{"formula": "bare W(110)", "case": "surface W atom (bonded to H and 10 W, and to S of the adsorbate; 0.1 Å above the adsorbate-free surface's top heavy atom) beside reacted HexSH (split into C6H13S (on W) and H (on W)), coverage 0.88 per nm²", "xc": "RPBE ΔSCF on r2SCAN+rVV10 geometries", "remark": "its lab check passed, but had no case like this; other products may be lower", "core-level W 4f7/2 binding energy (from the Fermi level, calibrated to one measured line) [eV]": 31.31, "core-level W 4f7/2 binding-energy shift (relative to the substrate's own line) [eV]": -0.08}